Simulation summary

MS-B86bl predicts that HfGe (Cmcm) has a volume per atom of 18 Å3/atom.
HSE06+D3(BJ) predicts that MgBiSbF12 (P1) (+3% biaxial strain in the (001) plane) has a lowest ω_opt(Γ) (< 0 if imaginary) of 65.23 cm-1.